crystal; system; functional; remark; result
Ga-Y codoped zincblende AlN with 4.17% and 4.17% of the cations replaced, respectively; fully relaxed, single Al44Ga2Y2N48 SQS; PBEsol; not checked against measurements; lattice constant a 4.417 Å
zinc blende BeO with Mg on 4.17% of the cation sites; stress-free, one quasi-random Be46Mg2O48 cell; LDA; not checked against measurements; lattice constant a 3.793 Å
Ruddlesden-Popper phase Sr4Ti3O10 with 1 K-for-Sr and 1 Ta-for-Ti substitutions per 2 formula units; lowest-energy ordering found, relaxed to zero stress, SG C2, in-plane axes of the ideal Ruddlesden-Popper cell labeled a ≤ b; r²SCAN+rVV10; not checked against measurements; "lattice constant a 3.891 Å; lattice constant b 3.892 Å; lattice constant c 28.551 Å; volume per formula unit 216.16 Å³; mean bond angle at the anions that join octahedra 170.9 degrees"
layered hexagonal (held flat) AlN with Ca on 16.7% of the cation sites and Ti on 16.7% of the cation sites; clamped to the wurtzite phase's (0001) plane at +3% biaxial strain, one quasi-random Al32Ca8Ti8N48 cell; LDA; not checked against measurements; "lattice constant a 3.326 Å; lattice constant c 4.347 Å"